Simulation summary

When trigonal CsNiIrCl₆ (P312, trigonal) is calculated with HSE06, the maximum spin magnetic moment on a single atom is 1.644 μ_B. When orthorhombic CrFe (Pmma, orthorhombic) is calculated with PBEsol, the atomic volume is 10.6 A^3/atom. We ran CHGNet 0.3.0 (machine-learned potential) on cubic Yb₃InC (Pm3̄m, cubic) (-1% uniaxial strain along [111]) and found that its atomic volume is 25.4 A^3/atom. When tetragonal Ba₂IrO₄ (I4/mmm, tetragonal) (+1% biaxial strain in the (001) plane) is calculated with PBEsol, the DOS within ~0.2 eV of E_F is 0.548 states/eV per atom, the E(ε) − E(0) is 2.567 meV atom⁻¹ and the mean in-plane stress (negative in compression) is 2.869 GPa.